Computed values

LDA against the same mixture relaxed again gives tetragonal YCa2Se in P4/nmm, #129 (compare: mixture) a LDA decomposition energy (compound minus competing-phase mixture) of 116 meV atom⁻¹.